DFT results

* bare Cu(111) surface, O atom (bonded to C; one of 2 alike) of intact adsorbed RuCpEt(CO)2, coverage = 1.14/nm2: r²SCAN ΔSCF on r²SCAN+rVV10 geometries (remark: its lab check passed, but had no case like this) core-level O 1s binding energy (from the Fermi level, calibrated to one measured line) 531.71 eV
* hydroxyl-covered monoclinic HfO2(-111) with OH densities of 2.3 nm⁻² (terminal) and 2.3 nm⁻² (bridging), O atom (in H2O2Zr; bonded to H and Zr) of the adsorbed product of the step O-H* + O-Zr(OH)3* → (O)2Zr(OH)2* + H2O (earlier: ZrCl4 binds at O-H and loses Cl as HCl, then H2O replaces the grafted group's Cl with OH, releasing HCl (three times)), coverage = 0.76/nm2: r²SCAN ΔSCF on r²SCAN+rVV10 geometries (remark: its lab check passed, but had no case like this; the product may have lower forms) core-level O 1s binding energy (from the vacuum level of the adsorbate-free surface, calibrated to one measured line) 537.01 eV, core-level O 1s binding-energy shift (relative to the substrate's own line) 1.80 eV, initial-state part of the O 1s shift (relative to the substrate's own line) 0.35 eV, final-state (screening) part of the O 1s shift (relative to the substrate's own line) 1.45 eV
* monoclinic HfO2(010) between TiN(001) electrodes with 7.5 more O per nm², added O atom (bonded to 6 Ti at 2.15 to 2.48 Å; 4.4 Å into the electrode from the electrode's outer plane) at O on N's site (4.4 Å into the electrode from the electrode's outer plane) in a stack: LAK ΔSCF on r²SCAN geometries (remark: atoms' shifts narrowly missed their lab check; one small model of the interface) core-level O 1s binding energy (from the Fermi level, calibrated to one measured line) 530.85 eV
* amorphous HfO2 between Ti3AlC(001) electrodes, O atom (bonded to 1 Ti at 2.00 Å and 2 Hf at 2.00 to 2.04 Å; 4.1 Å from the defect's centre; 2.0 Å into the amorphous HfO2 from the electrode's outer plane) at a C vacancy (2.0 Å into the electrode from the electrode's outer plane) in a stack: r²SCAN ΔSCF (remark: atoms' shifts narrowly missed their lab check; one small model of the interface; the stack's own moments are left out; the oxide's binding energies are probably too high) core-level O 1s binding energy (from the Fermi level, calibrated to one measured line) 530.83 eV
* a-Al2O3 functionalized with OH at 7.2 groups/nm², surface O atom (bonded to H and 2 Al, and to W of the adsorbate; donating an H bond to O; 1.3 Å below the adsorbate-free surface's top heavy atom) beside intact adsorbed W(NtBu)2(NMe2)2, coverage = 0.45/nm2: HSE06 ΔSCF on r²SCAN+rVV10 geometries (remark: its lab check passed, but had no case like this; one small patch, and a learned potential made the glass; the surface is metastable, as it has a lower form; at best metastable, as a reacted form is lower) core-level O 1s binding energy (from the vacuum level of the adsorbate-free surface, calibrated to one measured line) 537.16 eV, core-level O 1s binding-energy shift (relative to the substrate's own line) 1.17 eV
* clean C54 TiSi2(001) surface, O atom (bonded to C and Ti, and to Ti of the surface; one of 2 alike) of intact adsorbed Ti(OiPr)4, coverage = 0.64/nm2: RPBE ΔSCF on r²SCAN+rVV10 geometries (remark: its lab check passed, but had no case like this; the thin slab distorts; the surface is metastable, as it has a lower form) core-level O 1s binding energy (from the Fermi level, calibrated to one measured line) 531.25 eV
* bare zinc-blende ZnS(110), O atom (bonded to H and C; donating an H bond to O) of intact adsorbed acetylacetone (enol), coverage = 0.82/nm2: HSE06 ΔSCF on r²SCAN+rVV10 geometries (remark: its lab check passed, but had no case like this) core-level O 1s binding energy (from the vacuum level of the adsorbate-free surface, calibrated to one measured line) 539.24 eV
* Si(100)-2×1 surface saturated with H–Si–Si–OH dimers, all oriented the same way within a row, surface O atom (bonded to 2 Si; 0.9 Å below the adsorbate-free surface's top heavy atom) beside reacted GeCl4 (split into Cl3Ge (on Si) and Cl (on Si)), coverage = 0.85/nm2: PBEsol ΔSCF on r²SCAN+rVV10 geometries (remark: its lab check passed, but had no case like this; the surface is metastable, as it has a lower form; includes a rearrangement of the slab; other products may be lower) core-level O 1s binding energy (from the vacuum level of the adsorbate-free surface, calibrated to one measured line) 535.70 eV
* α-cristobalite SiO2(101) surface with 4.9 single silanol groups per nm², surface O atom (bonded to H and Si, and to Hf of the adsorbate; level with the adsorbate-free surface's top heavy atom) beside the adsorbed product of the step O-HfCl3* + AcOH → O-HfCl2(OAc)* + HCl (earlier: HfCl4 binds at O-H and loses Cl as HCl), coverage = 0.61/nm2: r²SCAN ΔSCF on r²SCAN+rVV10 geometries (remark: its lab check passed, but had no case like this; the product may have lower forms) core-level O 1s binding energy (from the vacuum level of the adsorbate-free surface, calibrated to one measured line) 539.53 eV, core-level O 1s binding-energy shift (relative to the substrate's own line) 1.56 eV, initial-state part of the O 1s shift (relative to the substrate's own line) 1.38 eV, final-state (screening) part of the O 1s shift (relative to the substrate's own line) 0.18 eV
* bare hexagonal La2O3(0001), surface O atom (bonded to O and 4 La; 2.2 Å below the adsorbate-free surface's top heavy atom) beside reacted ClF3 (split into ClF (on La) and 2 × F (on La)), coverage 0.83 per nm²: r²SCAN ΔSCF on r²SCAN+rVV10 geometries (remark: its lab check passed, but had no case like this; other products may be lower; a little less sure, as it converged slowly) core-level O 1s binding energy (from the vacuum level of the adsorbate-free surface, calibrated to one measured line) 536.17 eV
* Ge(100)-p(2×2) (clean, buckled dimers), O atom (bonded to 2 H, and to Ge of the surface) of intact adsorbed H2O, coverage = 0.78/nm2: HSE06 ΔSCF on r²SCAN+rVV10 geometries core-level O 1s binding energy (from the vacuum level of the adsorbate-free surface, calibrated to one measured line) 539.06 eV
* beta-Si3N4 (0001) (clean surface), O atom (in C5MoO5; bonded to C; one of 3 alike) of reacted Mo(CO)6 (split into C5MoO5 (on N and Si) and CO (on N and Si)), coverage = 0.67/nm2: HSE06 ΔSCF on r²SCAN+rVV10 geometries (remark: its lab check passed, but had no case like this; the surface is metastable, as it has a lower form; other products may be lower) core-level O 1s binding energy (from the vacuum level of the adsorbate-free surface, calibrated to one measured line) 538.41 eV
* a-InGaZnO4 functionalized with OH at 6.9 groups/nm², O atom (in a molecule with no bond to the surface; bonded to C; one of 6 alike) of intact adsorbed Mo(CO)6, coverage = 0.86/nm2: r²SCAN ΔSCF on r²SCAN+rVV10 geometries (remark: its lab check passed, but had no case like this; one small patch, and a learned potential made the glass; the surface is metastable, as it has a lower form) core-level O 1s binding energy (from the vacuum level of the adsorbate-free surface, calibrated to one measured line) 538.69 eV, core-level O 1s binding-energy shift (relative to the substrate's own line) 4.15 eV, initial-state part of the O 1s shift (relative to the substrate's own line) 3.07 eV, final-state (screening) part of the O 1s shift (relative to the substrate's own line) 1.08 eV
* bare Mo(110) surface, O atom (bonded to C and Hf) of intact adsorbed Hf(OEt)4, coverage = 0.65/nm2: PBEsol ΔSCF on r²SCAN+rVV10 geometries (remark: its lab check passed, but had no case like this) core-level O 1s binding energy (from the Fermi level, calibrated to one measured line) 531.48 eV
* m-HfO2(010) between two W(110) contacts (5.6 extra O/nm²), O atom (bonded to 1 W at 1.99 Å and 2 Hf at 2.09 to 2.14 Å; 2.2 Å from the defect's centre; 2.1 Å into the monoclinic HfO2(010) from the electrode's outer plane) at an O vacancy (1.8 Å into the monoclinic HfO2(010) from the electrode's outer plane) in a stack: PBEsol ΔSCF on r²SCAN geometries (remark: atoms' shifts narrowly missed their lab check; one small model of the interface; the oxide's binding energies are probably too high) core-level O 1s binding energy (from the Fermi level, calibrated to one measured line) 530.57 eV
* TaN(001)–amorphous Al2O3–TaN(001) junction, O atom (bonded to 3 Al at 1.80 to 1.90 Å; 3.8 Å into the amorphous Al2O3 from the electrode's outer plane) in a stack: LAK ΔSCF on r²SCAN geometries (remark: atoms' shifts narrowly missed their lab check; one small model of the interface; the stack has a lower, rebuilt form; the oxide's binding energies are probably too high) core-level O 1s binding energy (from the Fermi level, calibrated to one measured line) 532.18 eV
* GaN(0001) with 75% OH and 25% H2O on the top-layer Ga sites, surface O atom (bonded to H and Ga; accepting an H bond from N, donating an H bond to O; level with the adsorbate-free surface's top heavy atom) beside reacted SiMe3(NMe2) (turned into C5H16NSi (with H from the slab, with no bond to the surface)), coverage = 0.95/nm2: r²SCAN ΔSCF on r²SCAN+rVV10 geometries (remark: its lab check passed, but had no case like this; the slab has an unscreened polarization field; the surface is metastable, as it has a lower form; the slab's own field lowers the top's lines by roughly 0.2 eV against the substrate's; other products may be lower) core-level O 1s binding energy (from the vacuum level of the adsorbate-free surface, calibrated to one measured line) 535.97 eV
* fluorinated bixbyite In2O3(111), with 3.4 bridging F per nm², surface O atom (bonded to H and 3 In; 0.8 Å below the adsorbate-free surface's top heavy atom) beside reacted HCOOH (split into CHO2 (on In) and H (on O)), coverage 0.56 per nm²: r²SCAN ΔSCF on r²SCAN+rVV10 geometries (remark: its lab check passed, but had no case like this; other products may be lower) core-level O 1s binding energy (from the vacuum level of the adsorbate-free surface, calibrated to one measured line) 537.99 eV, core-level O 1s binding-energy shift (relative to the substrate's own line) 2.60 eV, initial-state part of the O 1s shift (relative to the substrate's own line) 1.56 eV, final-state (screening) part of the O 1s shift (relative to the substrate's own line) 1.04 eV
* W(110) surface with a 1/2 ML (2×1) oxygen overlayer in threefold sites, O atom (in CH2O; bonded to H and C; donating an H bond to O) of reacted HCOOH (split into CH2O (on W) and O (on W)), coverage = 0.88/nm2: RPBE ΔSCF on r²SCAN+rVV10 geometries (remark: its lab check passed, but had no case like this; other products may be lower) core-level O 1s binding energy (from the Fermi level, calibrated to one measured line) 532.18 eV
* GaAs(110) (clean surface), O atom (bonded to O, and to As of the surface) of intact adsorbed O2, coverage = 0.74/nm2: HSE06 ΔSCF on r²SCAN+rVV10 geometries (remark: its lab check passed, but had no case like this; a bond of the surface opens; less sure, as electrons probably drifted into a level that the hole pulls down) core-level O 1s binding energy (from the vacuum level of the adsorbate-free surface, calibrated to one measured line) 536.80 eV
* bare Co(0001) surface, O atom (bonded to H and C, and to Co of the surface) of intact adsorbed BuOH, coverage = 1.19/nm2: RPBE ΔSCF on r²SCAN+rVV10 geometries (remark: its lab check passed, but had no case like this) core-level O 1s binding energy (from the Fermi level, calibrated to one measured line) 533.04 eV
* bare wurtzite ZnO(10-10) surface, surface O atom (bonded to 3 Zn, and to Si of the adsorbate; 0.2 Å above the adsorbate-free surface's top heavy atom) beside the adsorbed product of the step SiH2(NEt2)2 → SiH2(NEt2)* + NEt2*, coverage = 0.75/nm2: HSE06 ΔSCF on r²SCAN+rVV10 geometries (remark: its lab check passed, but had no case like this; the product may have lower forms) core-level O 1s binding energy (from the vacuum level of the adsorbate-free surface, calibrated to one measured line) 536.80 eV, core-level O 1s binding-energy shift (relative to the substrate's own line) 1.42 eV
* Ir(111), with a quarter layer of O in fcc hollows (2×2), surface O atom (bonded to C of the adsorbate; 2.3 Å above the adsorbate-free surface's top heavy atom) beside reacted Cr(CO)6 (split into C4CrO4 (on Ir), CO2 (with O from the slab, with no bond to the surface) and CO (on Ir)), coverage 0.98 per nm²: r²SCAN ΔSCF on r²SCAN+rVV10 geometries (remark: its lab check passed, but had no case like this; other products may be lower) core-level O 1s binding energy (from the Fermi level, calibrated to one measured line) 533.51 eV
* amorphous Ta2O5 with 4.7 OH per nm², surface O atom (bonded to 2 Ta, and to Al of the adsorbate; 1.9 Å below the adsorbate-free surface's top heavy atom) beside the adsorbed product of the step O-H* + AlMe2Cl → O-AlMeCl* + CH4, coverage 0.79 per nm²: HSE06 ΔSCF on r²SCAN+rVV10 geometries (remark: its lab check passed, but had no case like this; one small patch, and a learned potential made the glass; the surface is metastable, as it has a lower form; the product may have lower forms) core-level O 1s binding energy (from the vacuum level of the adsorbate-free surface, calibrated to one measured line) 535.31 eV, core-level O 1s binding-energy shift (relative to the substrate's own line) -0.01 eV